Formula	Symmetry	Case	Method	Remark	Result
clean rhodium (111) surface	-	ordered monolayer of the phosphonic acid C18H39O3P (R-PO(OH)2 → RPO3* + H2, R = octadecyl), 3.22 molecules per nm², 1 per cell	rev-vdW-DF2	this kind of calculation missed its lab check	adlayer thickness from the outermost atom of the uncoated surface to that of the adsorbates, disregarding hydrogen 16.1 Å
beta-silicon nitride	P63/m	nearest-neighbor P_Si–v_N pair, on the N site with 3 Si neighbours at a mean 1.74 Å, net spin 1 μB at charge +1 and 0 μB at charge 0	DFT (r2SCAN)	one charge is never the lowest (negative U)	mass-weighted atomic displacement between the relaxed +1 and 0 charge states 1.64 amu^½ Å; maximum atomic displacement between charge states +1 and 0 0.17 Å
pristine monoclinic HfO2(001)	-	surface Hf atom (bonded to 6 O; 0.9 Å below the adsorbate-free surface's top heavy atom) beside intact adsorbed BCl3, coverage 0.95 per nm²	r2SCAN ΔSCF on r2SCAN+rVV10 geometries	its lab check passed, but had no case like this; the surface is metastable, as it has a lower form; at best metastable, as a reacted form is lower; a bond of the surface opens; less sure for a transition metal in a compound	Hf 4f7/2 relative binding energy (substrate line set to zero) -0.02 eV; initial-state component of the Hf 4f7/2 binding energy shift with respect to the substrate line -0.16 eV; Hf 4f7/2 core-level shift from the substrate line (final-state part only) 0.14 eV
hydroxylated α-Al2O3(0001), with 15.3 bridging OH per nm²	-	reaction O-H* + InEt3 → O-InEt2* + C2H6 (first ligand exchange), 1.37 nm² cell	HSE06-D3(BJ)//r2SCAN+rVV10	-	vacuum-aligned lowest empty level of the slab after reaction and purge of any gaseous product -0.97 eV
gallium nitride	-	nearest-neighbor Al_Ga–Li_Ga pair, net spin 2 μB at charge 0 and 1 μB at charge -1	hybrid DFT (HSE06)	such values missed their lab check	effective phonon energy ħΩ in charge state 0, along the 0/-1 configuration coordinate 34 meV; energy released on relaxing charge state -1 from the equilibrium geometry of charge state 0 to its own 0.66 eV; Huang–Rhys factor on the q = -1 potential energy surface, starting from the q = 0 structure 14; effective phonon energy ħΩ in charge state -1, along the 0/-1 configuration coordinate 42 meV
α-cristobalite SiO2(101) with a single-silanol density of 4.9 nm⁻²	-	loss peak (mostly the O-H stretch of OH bonded to Hf; the higher in wavenumber of 2 such) in the infrared difference spectrum (after less before, reacting groups only, field normal to the surface, 20 cm-1 line width) of the step Hf-O-H* + AlMe3 → Hf-O-AlMe2* + CH4 (earlier: HfCl4 binds at O-H and loses Cl as HCl, then H2O replaces the grafted group's Cl with OH, releasing HCl (three times)), 1.6 nm² cell	r2SCAN+rVV10	such values missed their lab check in r2SCAN+rVV10; the product may have lower forms	ω_harm 3928 cm^-1
bare Pt(111)	-	C atom (in CH3; bonded to 3 H, and to Pt of the surface) of the adsorbed product of the step InMe3 → InMe2* + Me*, coverage 0.94 per nm²	RPBE ΔSCF on r2SCAN+rVV10 geometries	not checked against measurements; the program warned about the relaxation's electronic state; the product may have lower forms	ΔBE(C 1s) vs. C bonded to 3 H and In in InMe3(g) (adsorbate-free surface work function added) -0.71 eV
vitreous CaMgSi2O6	-	one H2O molecule	transition-state theory on r2SCAN on r2SCAN+rVV10 geometries	not checked against measurements; a learned potential made the glass; for the intact gas, which may also react with the glass; uncertain by an order of magnitude or more; a real film may be far more permeable; in some cells the gas reacts beyond the saddle, or a lower path may be missing, or one of the path's saddles is unconfirmed, so the barrier may be too low	common logarithm of the infinite-dilution permeability in mol m⁻¹ s⁻¹ Pa⁻¹ at T = 200 °C (median of 5 supercells) -22.7; common logarithm of the infinite-dilution permeability in mol m⁻¹ s⁻¹ Pa⁻¹ at T = 400 °C (median of 5 supercells) -20.8; common logarithm of the infinite-dilution permeability in mol m⁻¹ s⁻¹ Pa⁻¹ at T = 900 °C (median of 5 supercells) -18.7
gallium dangling bond bonded to three N with Zn substituted for the gallium atom, near the interface of SiO2 on the polar faces of GaN	-	0.6 Å into the GaN from interface 1, the Ga face, (0001), of GaN against SiO2	hybrid DFT (HSE06)	one site in one model; shallow levels aren't counted	stable charge state q for EF anywhere in the GaN band gap 0.00 e
gaseous Mo(CH3O)2F4	-	-	ωB97X-D3(BJ)	-	μ_tot 2.83 D
Ta2AlC	P63/mmc	N at a vacancy trap on the Ta sublattice, N next to 3 Al and 1 Ta, including the vacancy's formation, N taken from NH3 with release of H2, removed Ta referred to the pure element	PBEsol on rescaled r2SCAN geometries	not checked against measurements; a site further from the vacancy may bind it more	solution energy E_sol excluding zero-point energy 4.04 eV; ZPE-corrected solution energy (ZPE from r2SCAN) 3.65 eV
amorphous In-Ga-Zn oxide (In:Ga:Zn = 2:3:1)	-	H atom (of a hydroxyl; nearest O at 0.967 and 2.56 Å; its O has Zn at 2.01 Å (which has 5 O), Ga at 2.16 Å (5 O), In at 2.31 Å (5 O)) at interstitial H (charge -1; as a hydroxyl; nearest metals Zn at 2.4 Å, In at 2.5 Å, In at 2.5 Å, Ga at 2.7 Å and Ga at 2.7 Å)	DFT (r2SCAN)	such values missed their lab check, which had only other elements; a learned potential made the glass; metals trap two of the electrons, and in HSE06 such forms are almost never as stable as charge +1	C_Q (e²qQ/h) of ²H 0.291 MHz; EFG asymmetry parameter η 0.02